Simulation summary

brookite (titanium(IV) oxide), (010) facet, slab thickness = 9.2 Å by r²SCAN -> average nearest-neighbor distance ⟨d_NN⟩ 1.855 Å, distance between the top and bottom atomic planes of the slab 8.819 Å, smallest interatomic separation 1.791 Å